Cs₂O₆IBr (Cm, No. 8), biaxially strained by -1% in the (001) plane / DFT-PBEsol / static k value 6.7